Calculations on the (10-10) face of hexagonal AlPt5 (P-62m) (d_slab = 16.6 Å) with DFT (PBEsol) yield a work function of 5.4 eV.

Calculations on a (100) surface slab of Ni5Rh4 (around 8 Å thick, {110} surface in the parent cubic setting, substitutional Fe on the outermost Ni sites) with DFT (PBEsol) yield a work function of 4.4 eV.